| crystal | system | functional | remark | result |
|---|---|---|---|---|
| bare (111) face of Pt | one impact of a neutral 6.8 eV Xe atom, incident angle 45° (0° = normal), undeflected path 1.61 Å from one Pt and 1.20 Å from a second, both in the top layer, sample at 0 K, depths referenced to the topmost host atom, negative outward | r2SCAN molecular dynamics | one trajectory, not a mean | distance of the incident particle from the nearest target atom 108.4 fs into the simulation 2.32 Å; distance of the incident particle from the nearest target atom 133.7 fs into the simulation 2.50 Å; distance of the incident particle from the nearest target atom 187.5 fs into the simulation 2.77 Å; distance of the incident particle from the nearest target atom 239.9 fs into the simulation 3.11 Å; distance of the incident particle from the nearest target atom 316.7 fs into the simulation 4.14 Å; distance of the incident particle from the nearest target atom 368.3 fs into the simulation 4.65 Å |
| bare (100) face of W | one impact of a neutral 15 eV He atom, normal incidence, impact parameters 1.27 Å to top-layer W and 1.01 Å to W at depth 1.5 Å, slab at 0 K, depth measured from the topmost host atom, positive inward | r2SCAN molecular dynamics | one trajectory, not a mean | distance of the incident particle from the nearest target atom 17.3 fs into the simulation 1.16 Å; distance of the incident particle from the nearest target atom 23.8 fs into the simulation 2.18 Å; distance of the incident particle from the nearest target atom 29.1 fs into the simulation 2.55 Å; distance of the incident particle from the nearest target atom 31.6 fs into the simulation 2.94 Å; distance of the incident particle from the nearest target atom 36.7 fs into the simulation 3.93 Å |
| Br/Si(100)-(2×1) (two Br per dimer, one on each atom) | one impact of a neutral 15 eV Ar atom, incident along the normal, aimed at a point 0.1 Å from the highest atom, which is Br, on a line that passes 0.10 Å from Br 2.1 Å above the top and 0.70 Å from Si at the top, slab at 0 K, depths below the host's highest atom, negative above it | r2SCAN molecular dynamics | one trajectory, not a mean | distance of the incident particle from the nearest target atom 1.3 fs into the simulation 3.90 Å; distance of the incident particle from the nearest target atom 8.9 fs into the simulation 3.25 Å; distance of the incident particle from the nearest target atom 16.6 fs into the simulation 2.60 Å; distance of the incident particle from the nearest target atom 24.8 fs into the simulation 1.99 Å; distance of the incident particle from the nearest target atom 33 fs into the simulation 1.74 Å; distance of the incident particle from the nearest target atom 48.1 fs into the simulation 2.63 Å |